{"compound": "Cl on O's site in amorphous InGaZnO4 (cooled at 270 K/ps)", "system": "at an O site originally bonded to Ga at 1.82 Å, In at 2.14 Å, In at 2.32 Å", "method": "DD-PBE0", "remark": "a learned potential made the glass; not checked against measurements; one site in one model; includes a lasting rearrangement of the glass", "incorporation energy of ½Cl2 into the O vacancy (initial charge 0, final charge +1, Fermi energy at the CBM, negative if exothermic) [eV]": -1.32, "incorporation energy of ½Cl2 into the O vacancy (initial charge +2, final charge +1, Fermi energy at the CBM, negative if exothermic) [eV]": -2.04}
{"compound": "N on O's site in amorphous In2O3", "system": "at an O site originally bonded to In at 2.02 Å, In at 2.10 Å, In at 2.16 Å", "method": "DFT-HSE06", "remark": "a learned potential made the glass; not checked against measurements, and a related check on crystals missed; one site in one model", "incorporation energy of ½N2 into the O vacancy (initial charge 0, final charge -1, Fermi energy at the CBM, negative if exothermic) [eV]": 1.59, "incorporation energy of ½N2 into the O vacancy (initial charge +2, final charge -1, Fermi energy at the CBM, negative if exothermic) [eV]": 2.73}
{"compound": "N on O's site in amorphous In-Zn oxide (In:Zn = 1:3)", "system": "at an O site originally bonded to Zn at 1.95 Å, Zn at 1.98 Å, Zn at 2.01 Å, In at 2.22 Å", "method": "DFT-HSE06", "remark": "a learned potential made the glass; not checked against measurements, and a related check on crystals missed; one site in one model", "incorporation energy of ½N2 into the O vacancy (initial charge 0, final charge -1, Fermi energy at the CBM, negative if exothermic) [eV]": -0.35, "incorporation energy of ½N2 into the O vacancy (initial charge +2, final charge -1, Fermi energy at the CBM, negative if exothermic) [eV]": -1.30}